Simulation summary

nickel disilicide (NiSi2) (Fm-3m), freestanding 1.71 nm thick membrane with (110) surface orientation, made, 9 atomic layers / PBEsol on rescaled r2SCAN geometries / DOS at E_F 0.318 states/(eV atom)
amorphous SiO2 with 4.1 OH per nm², Si atom (in H8NSi3; bonded to 2 H and N, and to O of the surface) of the adsorbed product of the step O-H* + SiH3(NSi2H6) → O-SiH2(NSi2H6)* + H2, coverage 0.69 per nm² / PBEsol ΔSCF on r2SCAN+rVV10 geometries (remark: its lab check passed, but had no case like this; one small patch, and a learned potential made the glass; the surface is metastable, as it has a lower form; the product may have lower forms) / Si 2p3/2 core ionization energy (relative to the vacuum level of the surface with no adsorbate, calibrated using one experimental peak) 107.35 eV / Si 2p3/2 BE shift from the substrate signal -1.24 eV
F on O's site in amorphous InGaZnO4, at an O site originally bonded to Ga at 1.81 Å, Zn at 2.00 Å, In at 2.10 Å, Fermi level at the conduction band minimum, against ½F2 and ½O2 / DD-PBE0 (remark: a learned potential made the glass; not checked against measurements; one site in one model) / defect formation energy, q = +1 -0.45 eV
HfO2 (Pca21), vacancy of O, charge -1, spin 1/2, on the O site with 4 Hf at a mean 2.18 Å, about C1 symmetry, nucleus: O with 3 Hf at 2.02 to 2.17 Å, 5.5 Å from the atom with the most spin / PBEsol on HSE06 geometries (remark: the electron may be partly the host's own) / ¹⁷O isotropic hyperfine coupling constant -5.46 MHz / uniaxial hyperfine constant b of the oxygen-17 nucleus (A∥ = a + 2b) -0.74 MHz / e²qQ/h for ¹⁷O 1.48 MHz / integrated spin magnetization in the atom's Voronoi volume 0.006 electrons
a-TiO2 slab with 4.1 surface OH per nm², reaction O-H* + MoO2Cl2 → O-MoO2Cl* + HCl at a full inhibitor layer of butanethiol (bound by BuSH + OH* → C4H9S* + H2O; 2.7 per nm²), 1.46 nm² cell / r2SCAN+rVV10 (remark: an unconfirmed saddle; one patch of a glass that a learned potential made) / atoms-in-molecules (AIM) charge of the reacting H atom at the transition state 0.47 e / atoms-in-molecules (AIM) charge of the reacting Mo atom at the transition state 2.46 e / atoms-in-molecules (AIM) charge of the reacting Cl atom at the transition state -0.51 e
CsCl-type OsAl / r2SCAN meta-GGA (remark: not checked against measurements) / Drude plasma frequency squared, (ħω_p,D)² 74.0 eV²
ZrO2 (Pca2₁) doped with Ti at 6.25% of the cation sublattice, clamped to the polar phase's (111) plane at +3% biaxial strain, in its own lowest orientation, one quasi-random Zr30Ti2O64 cell / HSE06 on r2SCAN+rVV10 geometries (remark: not checked against measurements; the polar phase is strongly distorted; the best-oriented polar phase is strongly distorted) / offset of the highest occupied level from that of the polar Pca2_1 film, aligned at the anions 0.00 eV / CBM relative to the polar Pca21 film's CBM, anion-aligned 0.00 eV
elementary step CCCC* → CCC* + C* on CoSi(100) with mixed Co/Si termination / optB88-vdW//rev-vdW-DF2 (remark: the same calculation in rev-vdW-DF2 missed its lab check; the surface itself rearranges) / barrier height from the adsorbed reactant to the transition state 1.02 eV
gaseous Ru(dmae), name: (2-dimethylaminoethoxo)ruthenium / ωB97X-D3(BJ) (remark: a ground state's spin is unsure) / zero-point energy E_ZP 3.976 eV
Rh3Te2 (Cmcm), r2SCAN structure, axes a < c < b / PBEsol + Boltzmann transport with a constant mean free path (remark: not checked against measurements) / transverse orbital magnetoresistance Δρ/ρ at Bλ = 100 T nm (averaged over three axes) 2.8 % / transverse orbital magnetoresistance Δρ/ρ at Bλ = 1000 T nm (averaged over three axes) 50 % / ordinary (orbital) longitudinal magnetoresistance averaged over three axes at a field–mean-free-path product of 100 T nm 1.4 % / ordinary (orbital) longitudinal magnetoresistance averaged over three axes at a field–mean-free-path product of 1000 T nm 20 %
180° domain wall lying on (10-10) in R3c LiTaO3, the X wall, at +3% biaxial strain across the polar axis / r2SCAN+rVV10 / d_mean(Li) inside a domain 2.211 Å / d_mean(Ta) inside a domain 1.996 Å / Li mean bond length (domain wall) 2.240 Å / Ta mean bond length (domain wall) 1.992 Å / mean bond length about Li atoms at the energy maximum along the wall-migration path 2.199 Å / mean bond length about Ta atoms at the energy maximum along the wall-migration path 1.991 Å
O vacancy holding one H in amorphous In-Ga oxide (In:Ga = 3:1), mean over sites, Fermi level at the conduction band minimum, against ½O2 and ½H2 / HSE06 (relaxed in HSE06) (remark: a learned potential made the glass; not checked against measurements) / defect formation energy, q = +1 2.94 eV
the reaction Si(CH3)2(OH)* → Si(CH3)2* + OH* on Mo(110) / r2SCAN+rVV10//rev-vdW-DF2 (remark: not checked against measurements) / reaction energy at infinite separation of the adsorbed species -0.22 eV
wurtzite gallium nitride, vacancy on the Ga sublattice (V_Ga), charge -1, spin 1, about Cs symmetry, nucleus: Ga with 4 N at 1.87 to 2.01 Å, 4.68 Å from the atom with the most spin / PBEsol on HSE06 geometries (remark: the isotropic part lacks core polarization) / ⁶⁹Ga isotropic hyperfine coupling -10.5 MHz / dipolar hyperfine coupling T(⁶⁹Ga) (A∥ = A_iso + 2T) 1.07 MHz
the gas-phase dissociative electron attachment e⁻ + GeH(NH2)3 → Ge(NH2)3 + H⁻ / ωB97M-V//ωB97X-D3(BJ) (remark: not checked against measurements) / 0 K thermochemical threshold energy 2.65 eV
OH⁻-induced B–F cleavage of the [B(OH)3-F]⁻ anion in water, 3 further explicit waters, etchant at 1 mol/L, dissociative path / r2SCAN-D4/SMD//B3LYP-D4 (remark: this method missed its lab check; continuum solvation is poor at so high a charge) / ΔG of the reactant complex vs. separated reactants (25 °C) 28.3 kJ mol⁻¹ / Gibbs energy of the first transition state relative to the separated reactants (B-F breaks, 25 °C) 41.8 kJ/mol / intermediate-state free energy ΔG measured from the separate reactants at 25 °C (bond ruptured, nothing bound in its place) 7.9 kJ mol⁻¹ / Gibbs free energy of TS2 (B–O bond formation with H transfer) relative to the separated reactants at 25 °C 45.7 kJ mol⁻¹ / G(product complex) − G(separated reactants) at 25 °C -0.6 kJ mol⁻¹
the reaction CH2* → CH* + H* on Al/Sc-terminated Al3Sc(111) / RPBE//rev-vdW-DF2 (remark: not checked against measurements) / reaction energy at infinite separation of the adsorbed species 0.58 eV
In-Ga-Zn oxide (amorphous, 3:1:2 metal atomic ratio), Zn atom (neighbours O at 1.93, 1.96, 1.96 and 2.01 Å; nearest metal In at 2.98 Å; 2.66 Å from the defect) at interstitial H (charge 0; as H on metal; nearest metals In at 2.4 Å, Zn at 2.7 Å, Zn at 2.8 Å, Zn at 3.0 Å and In at 3.1 Å) / r2SCAN meta-GGA (remark: a learned potential made the glass; the structure isn't a minimum in HSE06; this form is never the stable one in HSE06) / s-channel spin population in the atom's projector augmented-wave sphere -0.002 electrons / atomic p spin population (PAW sphere) -0.002 electrons / d contribution to the atomic spin moment inside the PAW sphere 0.003 electrons
reaction CoCp(CO)2* + H* → Co(CO)2* + CpH* on Si-terminated CoSi2(111) / optB88-vdW//rev-vdW-DF2 (remark: the same calculation in rev-vdW-DF2 missed its lab check; DFT didn't follow the whole path) / activation energy relative to the separately adsorbed reactants 1.33 eV
non-crystalline In-Zn oxide of metal composition In:Zn = 2:1, In atom (bonded to 6 O; 3.35 Å from the defect) at interstitial H (charge -1; as H on metal; nearest metals Zn at 1.6 Å, Zn at 1.7 Å, In at 3.0 Å, Zn at 3.3 Å and In at 3.4 Å) / r2SCAN meta-GGA (remark: not checked against measurements; a learned potential made the glass; usually not the lowest form at this charge; without the cell's charged background, about 0.2 eV higher per unit of positive charge; with the core hole its sign may differ) / initial-state contribution to the In 1s binding energy shift from the average over In atoms in the defect-free film 0.14 eV / initial-state contribution to the In 1s binding energy shift, referenced to the same atom with no defect present 0.04 eV
(3-aminopropyl)triethoxysilane adsorbed on Si(100)-(2×1), with one H on each dimer atom, coverage 0.42 per nm², intact / r2SCAN+rVV10 (remark: not checked against measurements) / adsorption energy (negative if bound) -0.64 eV
fluorinated hexagonal wurtzite (P6_3mc) ZnO(10-10) with 11.9 F/nm², reaction Zn* + 2 F* + CO(g) → Zn vacancy + ZnF2(CO)(g) at a top Zn atom (originally bonded to 4 F and 1 O), 1.34 nm² cell / r2SCAN+rVV10 (remark: not checked against measurements; the surface is metastable, as it has a lower form) / overall reaction energy per atom removed 2.49 eV
the gas-phase reaction IrF4 → IrF3 + F / ωB97M(2)//PBE0-D3(BJ) (remark: not checked against measurements) / BDE at 298 K 375.8 kJ mol⁻¹
polar orthorhombic Hf0.5Zr0.5O2 whose cation sites are 3.12% La and 3.12% Y, with 1.56% of the O sites vacant to compensate, stress-free, one quasi-random Hf15Zr15LaYO63 cell, single domain, axis 1 the long one and 3 along the polarization as counted from fluorite / DFT-LDA (remark: not checked against measurements) / elastic tensor component C44 87 GPa / elastic tensor component C55 88 GPa / elastic tensor component C66 121 GPa
tantalum (Ta) (Im-3m), Cl–vacancy complex, Cl next to 5 Ta / PBEsol on rescaled r2SCAN geometries (remark: not checked against measurements) / interstitial Cl–vacancy binding energy without zero-point correction (positive = attractive) 3.34 eV / zero-point-corrected vacancy binding energy E_bind of interstitial Cl (ZPE from r2SCAN, positive when binding is favorable) 3.37 eV
otherwise clean Si(001)-2×1 in which one Ge atom sits in the nearest like top site that has no bond to the site, reaction Cl* + H* → HCl(g) (recombinative desorption) at the two atoms of one dimer (Si-Cl and Si-H), 2.36 nm² cell / r2SCAN+rVV10 / ZPE(separated products) − ZPE(initial state) -0.08 eV
adsorbed RhCl2 on Al/Rh-terminated RhAl(110) / optB88-vdW//rev-vdW-DF2 (remark: the same calculation in rev-vdW-DF2 missed its lab check) / formation energy relative to Rh(s), HCl(g) and H2(g) -1.78 eV
single Rh atom adsorbed at an A-type, square-microfaceted step of Ru(0001) / RPBE (remark: the same calculation in r2SCAN+rVV10 missed its lab check on metal adatoms) / adsorption energy at the step foot, relative to the free atom (negative = bound) -5.302 eV
In-Ga-Zn oxide (amorphous, 3:2:1 metal atomic ratio), Ga atom (bonded to 4 O; 3.93 Å from the defect) at an O vacancy holding one H (charge -1; as H on metal; the missing O was bonded to 2 In and 2 Ga; nearest metals Ga at 2.0 Å, In at 2.1 Å, In at 2.2 Å, Ga at 2.2 Å and In at 3.5 Å) / r2SCAN meta-GGA (remark: not checked against measurements; a learned potential made the glass; metals trap two of the electrons, and in HSE06 such forms are almost never as stable as charge +1; without the cell's charged background, about 0.2 eV higher per unit of positive charge; with the core hole its sign may differ) / initial-state contribution to the Ga 1s binding energy shift from the average over Ga atoms in the defect-free film -0.30 eV / initial-state contribution to the Ga 1s binding energy shift, referenced to the same atom with no defect present -0.13 eV
bare Cu(111) surface, reaction SiMe3* → SiMe2* + Me* (further dissociation; following SiMe3(NMe2) → SiMe3* + NMe2*; the grafted Si is bonded to three Cu of the surface), 0.88 nm² cell / transition-state theory on RPBE//r2SCAN+rVV10 (remark: not checked against measurements) / log₁₀ of the first-order rate constant for barrier crossing at 100 °C, in s⁻¹ -3.5 / log₁₀ of the first-order rate constant for barrier crossing at 200 °C, in s⁻¹ 0.0 / log₁₀ of the first-order rate constant for barrier crossing at 300 °C, in s⁻¹ 2.2 / log₁₀ of the first-order rate constant for barrier crossing at 400 °C, in s⁻¹ 3.8
gas-phase DI channel e⁻ + CH2Cl → 2e⁻ + CHCl⁺ + H / CCSD(T)//ωB97X-D3(BJ) (remark: not checked against measurements) / 0 K thermochemical threshold energy 13.45 eV
pristine Ru(0001) compared to a-HfO2 with a surface OH density of 6.7 per nm², initial uptake of bis(ethylcyclopentadienyl)ruthenium after the inhibitor butanal (100 Pa; a layer with a one-molecule gap in each cell wherever it stays), precursor at 10 Pa / transition-state theory on optB88-vdW//r2SCAN+rVV10 (no better than guessing on published processes) (remark: r2SCAN+rVV10 missed its lab check on sticking probabilities; first steps on ideal surfaces, not a film's selectivity; one patch of a glass that a learned potential made; the limits are for a further step that takes 1 s or no time; this approach missed its lab check on selectivity; uptake on HfO2 is rough; uptake on Ru(0001) may be too high) / log10 uptake-rate ratio, Ru(0001) over HfO2, at 150 °C (lower bound) 0.0 / log10 uptake-rate ratio, Ru(0001) over HfO2, at 250 °C (lower bound) 0.0 / maximum log10 ratio of uptake rates, Ru(0001) over HfO2, at 150 °C (upper bound) 13.0 / maximum log10 ratio of uptake rates, Ru(0001) over HfO2, at 250 °C (upper bound) 10.7